Calculated properties

With PBEsol, we obtain for willemite-II silicon nitride an E − E(P63/m) of 84.05 meV atom⁻¹.